r²SCAN run on K₂CdTe₂O₆ in R-3m, no. 166 finished: formation energy = -1.44 eV per atom
r²SCAN run on CuTl₃O₂ in C2/c, no. 15 finished: formation energy = -0.59 eV per atom
r²SCAN run on Al₃Ir₂ in P-3m1, no. 164 finished: formation energy = -0.86 eV per atom
r2SCAN+rVV10 run on RbAs₄O₆Br in F-43m, no. 216 finished: formation energy = -1.30 eV per atom
r2SCAN+rVV10 run on HgK₄Sb₂ in R-3m, no. 166 finished: formation energy = -0.54 eV per atom
r²SCAN run on RbLuO2 in R-3m finished: formation energy = -2.95 eV per atom
r2SCAN+rVV10 run on Ba₂AsCl in R-3m, no. 166 finished: formation energy = -2.03 eV per atom
r²SCAN run on brenkite (Ca₂CO₃F₂) finished: formation energy = -3.10 eV per atom